Simulation summary

r²SCAN gives an O atom (bonded to 3 In and 1 Zn; 2.74 Å from the defect) at an O vacancy holding one H (charge -1; as H on metal; the missing O was bonded to 4 Zn; nearest metals Zn at 1.6 Å, Zn at 1.6 Å, Zn at 1.8 Å, Zn at 2.1 Å and Zn at 3.3 Å) in a-InZnO (In:Zn = 1:2) (remark: not checked against measurements; a learned potential made the glass; it may ionize in a larger cell; metals trap two of the electrons, and in HSE06 such forms are almost never as stable as charge +1; without the cell's charged background, about 0.2 eV higher per unit of positive charge; with the core hole its sign may differ) an initial-state O 1s core-level binding energy shift relative to the O average in the defect-free film of -0.28 eV and an initial-state O 1s core-level binding energy shift relative to the same atom in the defect-free structure of -0.21 eV.
PBE0-D3(BJ)/SMD//B3LYP-D4 gives the aqueous cleavage of the Si-H bond of SiH(OH)2-H by water (3 further explicit waters, in pure water, associative path) (remark: this method missed its lab check) a ΔGRC relative to isolated reactants (T = 25 °C) of 8.0 kJ mol⁻¹, a Gibbs free energy of the intermediate (adduct) relative to the separated reactants at 25 °C of 74.7 kJ mol⁻¹, a Gibbs energy change from the separated reactants to transition state 2 (Si–H bond scission accompanied by hydrogen transfer) at 25 °C of 91.0 kJ mol⁻¹ and a free energy of the product complex with respect to the isolated reactants at 25 °C of -74.1 kJ mol⁻¹.
optB88-vdW//rev-vdW-DF2 gives the decomposition of surface-bound BF2 to surface-bound BF and fluorine adatom on Pt(111) (remark: not checked against measurements) a surface reaction energy ΔE, each adsorbate in its own cell of 1.18 eV.
PBEsol (partly with r2SCAN force constants) + T-matrix and Boltzmann transport gives the As_{Se} defect in zincblende ZnSe [F-43m] (defects of charge -1 at 1 × 10²⁰ cm⁻³, no scattering by free electrons or holes) (remark: the same calculation in r2SCAN missed its lab check on dopants that give free carriers; the defect's scattering is probably a little low; the change in the bonds probably reaches beyond the atoms calculated) a phonon thermal conductivity at room temperature with mean free paths limited to 20 nm by boundary scattering of 3.66 W m-1 K-1, a phonon thermal conductivity at room temperature with mean free paths limited to 100 nm by boundary scattering of 7.37 W m-1 K-1 and a phonon thermal conductivity at room temperature with mean free paths limited to 1000 nm by boundary scattering of 13.1 W m-1 K-1.
ωB97M-V/C-PCM//B3LYP-D4 gives the cleavage of the Si–N bond of the silicon nitride cluster model Si(NH2)2(OH)-NHSiH3 by H3PO4 in aqueous solution (1 M etchant, 4 more waters treated explicitly, associative channel) (remark: this method missed its lab check) a ΔG(INT4) vs. separated reactants (adduct, 25 °C) of -41.2 kJ mol⁻¹, a Gibbs free energy of the fifth transition state (2 H transfers) relative to the separated reactants at 25 °C of -16.9 kJ mol⁻¹, a Gibbs free energy of the fifth intermediate (adduct) relative to the separated reactants at 25 °C of -67.7 kJ mol⁻¹, a Gibbs free energy of TS6 (Si-N bond cleavage) relative to the separated reactants at 25 °C of -35.3 kJ mol⁻¹ and a free energy of the product complex with respect to the isolated reactants at 25 °C of -88.7 kJ mol⁻¹.
r²SCAN predicts that an O atom (bonded to 4 In at 2.07 to 2.22 Å) in a-InZnO (In:Zn = 5:1) (quenched, defect-free, sample ID 7) (remark: such values missed their lab check; a learned potential made the glass; the sign means little, as η is near 1) has an oxygen-17 quadrupolar coupling C_Q of 2.46 MHz and an electric field gradient asymmetry parameter of 0.98.
GGA-PBEsol predicts that Co [Fm-3m] (under (111)[1-10] shear, all other stress components relaxed) (remark: this method missed its lab check) has an ideal shear strength τ_max (first peak of true stress vs. strain) of 7.36 GPa and a ratio of ideal shear strength to shear modulus of 0.081.
HSE06 gives an O vacancy with added NH near the interface of SiO2 on relaxed Si0.25Ge0.75(001) (0.0 Å into the amorphous SiO2 from interface 1) (remark: one site in one model; one charge is only metastable; the passivant doesn't stay bonded at the defect; its rebonding leaves an atom further out short of a bond; this method missed its lab check) a 0/-1 trap level above the Si0.25Ge0.75 valence band edge of 2.94 eV and a 0/-2 trap level above the Si0.25Ge0.75 valence band edge of 1.69 eV.
RPBE//r2SCAN+rVV10 predicts that the etch step (*O)2Si(OH)2 + H2O(g) → (*O)Si(OH)3 + *OH (H2O breaking the Si-O back bond; once the site has reacted with 1 H2O) on amorphous SiO2 terminated with free OH groups at 1.4 per nm² (at the silicon atom originally bound to oxygen at 1.61, 1.63, 1.63 and 1.64 Å, with the 1.61 Å bond being cleaved, 1.45 nm² slab model) (remark: not checked against measurements; one patch of a glass that a learned potential made; one site of one small amorphous model; the surface is metastable, as it has a lower form) has an E_ads of the reactant (negative if bound) of -0.14 eV, a ΔE (separated reactants → product) of 0.24 eV and a ΔE_rxn (separated reactants → product, best site found) of -0.28 eV.
rev-vdW-DF2 predicts that a single Al adatom on monolayer 1T-SnS2 (remark: the same calculation in r2SCAN+rVV10 missed its lab check on barriers) has a hopping diffusion barrier E_hop along the lowest-barrier direction of 1.334 eV.
r2SCAN+rVV10//rev-vdW-DF2 predicts that the surface reaction NH3_ads → NH2_ads + H_ads on Ir(111) with 1.9 × 10¹⁴ cm⁻² of preadsorbed CH2CHCH2 (surface cell area 1.03 nm²) (remark: the same calculation in rev-vdW-DF2 missed its lab check on clean surfaces' barriers; any barrier to entering the layer is left out) has a saddle-point energy with respect to the gaseous reactant of 0.15 eV.
DD-r2SCAN predicts that the (C_{O} + La_{Hf}) complex in monoclinic HfO2 (at the O site with 3 Hf neighbors (average distance 2.08 Å), spin moment 1 μB in the +2 charge state and 2 μB in the +1 charge state, with the +2 charge state in a metastable structure) (remark: it has rearranged away from the named sites; one charge is never the lowest (negative U); such values missed their lab check) has an energy released on relaxing charge state +2 from the equilibrium geometry of charge state +1 to its own of 1.41 eV, a mean number of phonons emitted (Huang–Rhys factor) on relaxing in charge state +2 from the charge +1 geometry of 38, an effective phonon energy ħΩ in charge state +2, along the +2/+1 configuration coordinate of 33 meV, an energy released on relaxing charge state +1 from the equilibrium geometry of charge state +2 to its own of 1.55 eV, a mean number of phonons emitted (Huang–Rhys factor) on relaxing in charge state +1 from the charge +2 geometry of 42 and an effective phonon energy ħΩ in charge state +1, along the +2/+1 configuration coordinate of 33 meV.
PBE0-D3(BJ)/SMD//B3LYP-D4 with no outer waters gives the aqueous conversion of [TaO(HPO4)(OH)3(H2O)]²⁻ (distorted octahedral, singlet, ligand bound by 1 phosphoryl O, protonated at phosphoryl O) to [TaO(PO4)(OH)2(H2O)]²⁻ (octahedral, singlet, ligand bound by 2 phosphoryl O) (balanced by liquid water; ligand, in any protonation state: phosphate) (remark: not checked against measurements) a ΔG°(25 °C) of 5.7 kJ mol⁻¹.
HSE06 gives an O vacancy with added H near the interface of amorphous Al2O3 on β-Ga2O3(-201) (0.7 Å into the amorphous Al2O3 from interface 2) (remark: one site in one model; shallow levels aren't counted; the passivant doesn't stay bonded at the defect; its depth differs with its charge) a stable defect charge with Fermi energy at the valence band top of β-Ga2O3 of 3 e and a lowest-formation-energy charge state, EF at CBM of β-Ga2O3 of 1 e.
DD-PBE0 on HSE06 geometries predicts that the As_{Ge} defect in rutile GeO2 [P4_2/mnm] (charge 0, spin 1/2, about D2h symmetry, nucleus: Ge with 6 O at 1.87 to 1.92 Å, 2.9 Å from the atom with the most spin, mean of 2 alike) (remark: this charge is never the stable one; the isotropic part lacks core polarization) has a ⁷³Ge Fermi contact hyperfine interaction of -18.7 MHz and a ⁷³Ge axial hyperfine parameter b (defined by A∥ = a + 2b) of 0.03 MHz.
transition-state theory with Eckart tunneling on ωB97M-V//ωB97X-D3(BJ) gives GaF3 + SiCl(CH3)3 → GaClF2 + SiF(CH3)3 (gas-phase ligand exchange) (remark: not checked against measurements; overstated, as the saddle lies below the reactants) a log₁₀ of the second-order rate constant (cm³ molecule⁻¹ s⁻¹) in the infinite-pressure limit at 100 °C of -10.2, a log₁₀ of the second-order rate constant (cm³ molecule⁻¹ s⁻¹) in the infinite-pressure limit at 200 °C of -11.1, a log₁₀ of the second-order rate constant (cm³ molecule⁻¹ s⁻¹) in the infinite-pressure limit at 300 °C of -11.7 and a log₁₀ of the second-order rate constant (cm³ molecule⁻¹ s⁻¹) in the infinite-pressure limit at 400 °C of -12.1.